Simulation summary

Compound; Symmetry; Case; Functional; Remark; Result
Si4 Zr5; P41212; -; RPBE//rev-vdW-DF2; -; formation enthalpy at 298 K including harmonic vibrational contributions -0.895 eV/atom
single gas-phase pair of neutral Y and Nb atoms; -; most stable electronic state found, E = 0 for the dissociated atoms; scalar-relativistic Hartree-Fock; not checked against measurements; "interatomic potential energy U(r) at r = 0.3 Å 9836.7 eV; interatomic potential energy U(r) at r = 0.4 Å 4678.7 eV; interatomic potential energy U(r) at r = 0.45 Å 3353.8 eV; interatomic potential energy U(r) at r = 0.5 Å 2392.6 eV; interatomic potential energy U(r) at r = 0.6 Å 1319.0 eV; interatomic potential energy U(r) at r = 0.7 Å 794.0 eV"
gaseous BFI; -; name: fluoroiodoboron; binary-encounter-Bethe (BEB) theory on Hartree-Fock orbitals with an ωB97M-V threshold; not checked against measurements; "total ionisation cross section σ_ion for 10 eV electrons 0.157 Å²; total ionisation cross section σ_ion for 12 eV electrons 0.746 Å²; total ionisation cross section σ_ion for 15 eV electrons 1.98 Å²; total ionisation cross section σ_ion for 20 eV electrons 3.69 Å²; total ionisation cross section σ_ion for 30 eV electrons 5.91 Å²; total ionisation cross section σ_ion for 50 eV electrons 7.44 Å²"
dimer-reconstructed Si(100)-(2×1) surface with each dimer atom capped by one F; -; "etch step (*Si)2SiF2 + HF(g) → (*Si)SiF3 + *SiH (HF breaking the Si-Si back bond; once the site has reacted with 1 F2), lateral cell area of 1.18 nm²"; r2SCAN+rVV10; -; "ΔZPE of activation from the adsorbed state -0.12 eV; zero-point correction to the apparent activation barrier, measured from the separated reactants -0.05 eV; zero-point correction to the adsorption energy before reaction 0.07 eV; change in zero-point energy from the separated reactants to the product 0.04 eV"